First-principles data

RbHfF5 (Cmce), F self-interstitial / DFT-HSE06 / (+/0) donor level above the valence band: 0.87 eV / (+/0) donor level below the conduction band: 8.25 eV / (0/-) acceptor level above the valence band: 2.60 eV / (0/-) acceptor level below the conduction band: 6.51 eV
Sr2GeSe4 (Ama2), neutral Se vacancy, site 4b at 0.25 0.08 0.81, Se-rich / r²SCAN+rVV10 / formation energy without structural relaxation: 2.54 eV / change in total magnetic moment: 0.0 Bohr magnetons
quartz (SiO2) (P3_221), C–C complex (C_O–C_O) / DFT-r2SCAN (remark: C_O–C_O(-2) has rearranged away from the named sites) / binding energy (C_O^{-} + C_O^{-} -> (C_O-C_O)^{2-}, isolated defects minus complex): 1.43 eV
CoPt2Te6 (P-31m) / r²SCAN+rVV10 / monolayer strain on release from the crystal: -3.6 % / interlayer d-spacing of the bulk: 5.33 Å / closest interlayer contact distance: 3.45 Å
Cu2In2SeS3 (C2), (110) surface, ending in Cu over S, from the bulk band edges / DFT-r2SCAN / E_vac − E_VBM: 5.1 eV
La2MgRh0.75Ti0.25O6 (P2_1/c), statistically disordered mixed crystal / DFT-r2SCAN / mean magnitude of m_s(Rh) inside atomic spheres: 0.52 Bohr magnetons
LiHo3Ge2O8F2 (C2/c), Li-site vacancy / r²SCAN with HSE06 band edges (remark: further charges may be stable) / zero-phonon line for electron capture in charge state 0: 4.58 eV / reorganization energy for electron capture by the q = 0 defect: 1.52 eV / average phonon energy for electron capture in charge state 0: 46 meV / lower bound on the HR factor for electron capture at charge 0: 33.2 / classical barrier for nonradiative electron capture in the 0 charge state: 1.53 eV / emission peak energy for radiative electron capture in charge state 0: 3.06 eV
Ta2MoO6 (C2/m), (310) surface plane, outermost layer Mo, subsurface O (out of TaO), O, O, Ta (out of TaO) and O, from the bulk band edges / DFT-r2SCAN / CBM depth below vacuum: 4.4 eV
ScTaO4 (Pnc2), Sc-site vacancy / r²SCAN with HSE06 band edges (remark: further charges may be stable) / zero-phonon line for electron capture in charge state 0: 3.52 eV / reorganization energy for electron capture by the q = 0 defect: 1.35 eV / average phonon energy for electron capture in charge state 0: 85 meV / lower bound on the HR factor for electron capture at charge 0: 15.9 / classical barrier for nonradiative electron capture in the 0 charge state: 0.87 eV / emission peak energy for radiative electron capture in charge state 0: 2.16 eV
BaS3 (P-42_1m), N-for-S substitution, atomic position 4e: 0.18, 0.68, 0.48 / r²SCAN+rVV10 with HSE06 band edges / unpaired-spin count for q = +1: 0.00 / unpaired-spin count for q = 0: 1 / unpaired-spin count for q = -1: 0.00
CuAuSn (I4/mmm), neutral Au-site vacancy, gold-rich environment / DFT-r2SCAN (remark: ends as Cu on Au's site beside a vacancy of Cu) / formation energy E_f: 0.5 eV
Ba2MgB2S6 (C2/m), (100) surface, ending in S over Ba / DFT-r2SCAN / surface formation energy: 0.5 J/m²
Ge3SiO8 (P3221), Ge on Si's site, in the growth that favours it most / r²SCAN with HSE06 band edges / energy of defect formation with the Fermi level at the gap centre: 0.27 eV
delta1-LiZnPO4, (100) surface plane, outermost layer LiZnO2, subsurface O, from the bulk band edges / DFT-r2SCAN / CBM depth below vacuum: 2.2 eV
GaAlSb2 (R3m), Al-site vacancy, under the most favorable growth conditions for the defect / r²SCAN+rVV10 with HSE06 band edges / energy of defect formation with the Fermi level at the gap centre: 2.07 eV
monoclinic Ga2O3, Pt-for-Ga substitution, site multiplicity 4, Wyckoff letter i, coordinates 0.34, 0, 0.19 / DD-RSH-CAM (remark: further charges may be stable) / emission linewidth at 300 K for hole capture by the 0 charge state: 0.82 eV